Simulation summary

PBEsol on r2SCAN+rVV10 geometries gives rutile-phase TiO2 containing 1 Be and 1 W in place of Ti atoms per 16 formula units (lowest arrangement found, stress-free, space group P1, the ideal rutile cell's axes a ≤ b) (remark: this method missed its lab check; the rutile cell is partly reconstructed; the rutile cell can't hold a distortion that may lower it) an ε_∞,aa of 6.79, a relative permittivity at optical frequencies for E ∥ b of 6.88 and an ε_∞ (E ∥ c) of 7.81.

PBEsol on r2SCAN+rVV10 geometries gives the 16-formula-unit anatase TiO2 cell containing 1 Nd_Ti and 1 F_O (lowest arrangement found, stress-free, space group P1, the ideal anatase cell's axes a ≤ b) (remark: this method missed its lab check) an ε_∞,aa of 6.27, a relative permittivity at optical frequencies for E ∥ b of 6.46 and an ε_∞ (E ∥ c) of 5.93.

PBEsol predicts that Ruddlesden-Popper Sr5Ti4O13 with 2 La for Sr and 2 Na for Sr in 2 formula units (lowest arrangement found, stress-free, space group Cc, the ideal Ruddlesden-Popper cell's axes a ≤ b) (remark: the same calculation in PBEsol on the r2SCAN+rVV10 structure missed its lab check; its symmetry isn't settled) has an ε_∞,aa of 5.71, a relative permittivity at optical frequencies for E ∥ b of 5.71 and an ε_∞ (E ∥ c) of 5.18.

PBEsol on r2SCAN+rVV10 geometries predicts that perovskite SrZrO3 with 1 substitutional Mg_Zr and 1 V_O in 8 formula units (lowest arrangement found, stress-free, space group P1, pseudocubic axes a ≤ b ≤ c) (remark: this method missed its lab check) has an ε_∞,aa of 4.49, a relative permittivity at optical frequencies for E ∥ b of 4.48 and an ε_∞ (E ∥ c) of 4.49.

LDA gives perovskite BaTiO3:La,Al (4 La_Ba + 4 Al_Ti per 8 f.u.) (one quasi-random cell, stress-free, space group Cc, pseudocubic axes a ≤ b ≤ c) (remark: the same calculation in PBEsol on the r2SCAN+rVV10 structure missed its lab check) an ε_∞,aa of 5.51, a relative permittivity at optical frequencies for E ∥ b of 5.51 and an ε_∞ (E ∥ c) of 5.52.

LDA gives perovskite CaTiO3 with 1 Ga and 1 Ta both substituting for Ti per 8 formula units (lowest arrangement found, stress-free, space group P1, pseudocubic axes a ≤ b ≤ c) (remark: the same calculation in PBEsol on the r2SCAN+rVV10 structure missed its lab check) an ε_∞,aa of 5.80, a relative permittivity at optical frequencies for E ∥ b of 5.86 and an ε_∞ (E ∥ c) of 5.80.

PBEsol on r2SCAN+rVV10 geometries gives perovskite SrZrO3 with 1 Bi and 1 Li both substituting for Sr per 8 formula units (lowest arrangement found, stress-free, space group Pm, pseudocubic axes a ≤ b ≤ c) (remark: this method missed its lab check) an ε_∞,aa of 4.86, a relative permittivity at optical frequencies for E ∥ b of 4.79 and an ε_∞ (E ∥ c) of 4.88.

LDA predicts that anatase TiO2 with 1 La for Ti and 1 V for Ti in 16 formula units (lowest arrangement found, stress-free, space group P1, the ideal anatase cell's axes a ≤ b) (remark: the same calculation in PBEsol on the r2SCAN+rVV10 structure missed its lab check) has an ε_∞,aa of 6.75, a relative permittivity at optical frequencies for E ∥ b of 6.46 and an ε_∞ (E ∥ c) of 6.17.

LDA gives BaZrO3 perovskite with 2 H_i and 1 V_Ba per 8 f.u. (lowest arrangement found, stress-free, space group Pmm2, pseudocubic axes a ≤ b ≤ c) (remark: the same calculation in PBEsol on the r2SCAN+rVV10 structure missed its lab check) an ε_∞,aa of 4.80, a relative permittivity at optical frequencies for E ∥ b of 4.82 and an ε_∞ (E ∥ c) of 4.59.

LDA gives perovskite CaTiO3 with 1 Ti replaced by Ce in a supercell of 8 formula units (stress-free, space group P1, pseudocubic axes a ≤ b ≤ c) (remark: the same calculation in PBEsol on the r2SCAN+rVV10 structure missed its lab check) an ε_∞,aa of 5.96, a relative permittivity at optical frequencies for E ∥ b of 5.89 and an ε_∞ (E ∥ c) of 5.85.

LDA predicts that a (001) superlattice of perovskite SrTiO3 and CaTiO3 (1 and 3 cation planes in turn, stress-free, space group Pmc21, pseudocubic axes a ≤ b) (remark: the same calculation in PBEsol on the r2SCAN+rVV10 structure missed its lab check) has an ε_∞,aa of 6.31, a relative permittivity at optical frequencies for E ∥ b of 6.31 and an ε_∞ (E ∥ c) of 6.29.

PBEsol predicts that perovskite SrZrO3 with 4 Zr replaced by Sn in a supercell of 8 formula units (one quasi-random cell, stress-free, space group P-1, pseudocubic axes a ≤ b ≤ c) (remark: the same calculation in PBEsol on the r2SCAN+rVV10 structure missed its lab check) has an ε_∞,aa of 4.46, a relative permittivity at optical frequencies for E ∥ b of 4.49 and an ε_∞ (E ∥ c) of 4.49.

PBEsol predicts that Sr4Ti3O10:Ca (Ruddlesden-Popper structure, 2 Ca in place of Sr per 2 f.u.) (lowest arrangement found, stress-free, space group Pc, the ideal Ruddlesden-Popper cell's axes a ≤ b) (remark: the same calculation in PBEsol on the r2SCAN+rVV10 structure missed its lab check; the Ruddlesden-Popper cell can't hold tilts that may lower it) has an ε_∞,aa of 5.66, a relative permittivity at optical frequencies for E ∥ b of 5.66 and an ε_∞ (E ∥ c) of 5.49.

PBEsol on r2SCAN+rVV10 geometries predicts that BaO:Ca (rock salt, 4 Ca_Ba in 16 f.u.) (one quasi-random cell, stress-free, space group P1, pseudocubic axes a ≤ b ≤ c) (remark: this method missed its lab check) has an ε_∞,aa of 4.26, a relative permittivity at optical frequencies for E ∥ b of 4.25 and an ε_∞ (E ∥ c) of 4.26.

PBEsol on r2SCAN+rVV10 geometries gives rutile-phase TiO2 containing 1 Sc and 1 P in place of Ti atoms per 16 formula units (lowest arrangement found, stress-free, space group Fmm2, the ideal rutile cell's axes a ≤ b) (remark: this method missed its lab check) an ε_∞,aa of 6.93, a relative permittivity at optical frequencies for E ∥ b of 6.93 and an ε_∞ (E ∥ c) of 8.28.

PBEsol on r2SCAN+rVV10 geometries predicts that halite-structure MgO with 1 Zr plus 2 Li on the Mg sublattice, 16 formula units per cell (lowest arrangement found, stress-free, space group Cm, pseudocubic axes a ≤ b ≤ c) (remark: this method missed its lab check) has an ε_∞,aa of 3.36, a relative permittivity at optical frequencies for E ∥ b of 3.35 and an ε_∞ (E ∥ c) of 3.36.